When the reaction [C6H4N3]* + Ru(tmm)(CO)3 → [C6H4N3]Ru(tmm)(CO)2* + CO (Ru(tmm)(CO)3 = tricarbonyl(trimethylenemethane)ruthenium) at a full inhibitor layer of benzotriazole (bound by benzotriazole + NH2* → C6H4N3* + NH3; 3.4 per nm²) on a-Si3N4 with 4.3 NH2/nm² and 4.3 NH/nm² (lateral cell area 1.16 nm², under 10 Pa of gas) is calculated with transition-state theory on optB88-vdW//r2SCAN+rVV10 (remark: not checked against measurements; from a constrained structure, not a true saddle; its edge-sharing tetrahedra may be unusually reactive; one patch of a glass that a learned potential made; the slab has a lower form; with estimated vibrations), the lg(k/s⁻¹) for the reaction starting from the adsorbed state, 250 °C is -24.2.
We ran optB88-vdW//rev-vdW-DF2 on SiCl2I2 adsorbed on Si-terminated ZrSi2(021) (axes c < a < b) (remark: the same calculation in rev-vdW-DF2 missed its lab check) and found that its adsorbate binding energy (negative = attractive) is -0.79 eV and its formation energy referenced to gas-phase HCl, SiH4, HI and H2 is -3.74 eV.
When an isolated pair of neutral Mn and Te atoms (lowest electronic state found, relative to the separate atoms) is calculated with scalar-relativistic CCSD(T) (remark: not checked against measurements), the two-body interaction energy at 0.7 Å separation is 641.3 eV, the two-body interaction energy at 0.8 Å separation is 400.4 eV, the two-body interaction energy at 0.9 Å separation is 259.4 eV, the two-body interaction energy at 1 Å separation is 169.5 eV, the two-body interaction energy at 1.1 Å separation is 109.8 eV and the two-body interaction energy at 1.2 Å separation is 71.67 eV.
We ran r2SCAN+rVV10 on h-BN-like AlN with 27.1% Sc substitution on the cation sublattice, layers constrained to be planar (film constrained in plane to the (0001) net of the wurtzite phase, equibiaxial strain +1%, alloy modeled by one Al35Sc13N48 SQS) and found that its CN_eff(Al) is 3.8, its mean bond distance of Al to its bonded neighbours is 1.879 Å, its CN_eff(Sc) is 4.5, its mean bond distance of Sc to its bonded neighbours is 2.050 Å, its CN_eff(N) is 3.8 and its mean bond distance of N to its bonded neighbours is 1.915 Å.
When the point defect H_Sb in zinc-blende aluminum antimonide is calculated with r2SCAN+rVV10 with HSE06 band edges, the highest stable defect charge state is 2 e and the minimum stable charge state is -2 e.
We ran ωB97M-V/SMD//B3LYP-D4 on the H2O2 + Ge(OH)3(SGeH3) reaction yielding Ge(OH)3(OOH) + SH(GeH3) in water (undissociated species, c = 1 mol/L, pure H2O as implicit solvent only) (remark: checked against only a few measurements) and found that its free-energy change ΔG from reactants to products at 25 °C is 23.3 kJ mol⁻¹ and its electronic reaction energy is 37.0 kJ mol⁻¹.
We ran PBEsol on wurtzite AlN co-doped with Mg (16.7% of cation sites) and Ta (8.33% of cation sites) ((0001) film with εxx = εyy = +2% in the film plane, one Al36Mg8Ta4N48 SQS supercell, all dipoles reversed together via the layered hexagonal structure) (remark: not checked against measurements) and found that its polarization switching barrier is 151.9 meV per formula unit, its reaction energy of polarization switching, E_final − E_initial, without dopant rearrangement is 6.1 meV per formula unit and its ferroelectric polarization Ps along c, half of the total reversal 2P_s is 114.8 μC/cm2.
We ran PBEsol ΔSCF on r2SCAN+rVV10 geometries on a Cl atom (bonded to B, and to 2 Ru of the surface) of intact adsorbed BCl3 on Ru(0001), with a quarter layer of O in hcp hollows (2×2) (coverage 0.99 per nm²) (remark: its lab check passed, but had no case like this; at best metastable, as a reacted form is lower) and found that its Cl 2p3/2 core-electron binding energy (CEBE) from EF on a scale anchored to one measured line is 199.14 eV.